{"compound": "GaAs(110) slab, initially bare, with Br surface coverage of 11.8 atoms per square nanometre", "system": "A = 1.35 nm² per surface cell", "method": "r2SCAN+rVV10", "remark": "a rebuilt layer, which a real surface needn't reach; this method missed its lab check on level shifts", "ΔE_vac vs. the unmodified surface (referenced to the potential deep in the slab) [eV]": 0.74}